DFT results

Al5Ti2 [#166], neutral Al on the Ti site (Al_{Ti}), 28-atom host supercell by GGA-PBEsol → average nearest-neighbor outward relaxation at the defect site -0.008 Å, largest displacement of a host atom 0.063 Å